{"formula": "CdGe2O5", "sg": "P-1", "xc": "hybrid DFT (HSE06)", "calculated Eg (direct) [eV]": 3.71, "calculated band gap including spin-orbit coupling [eV]": 3.56}
{"formula": "AlPO4", "sg": "I-4, #82", "xc": "hybrid DFT (HSE06)", "calculated Eg (direct) [eV]": 7.67}
{"formula": "Cd2SiO4", "sg": "R-3, #148", "xc": "hybrid DFT (HSE06)", "calculated Eg (direct) [eV]": 3.40}
{"formula": "Zn2Sn2Sb3P", "sg": "C2, #5", "xc": "DFT (r2SCAN)", "calculated Eg (direct) [eV]": 0.26}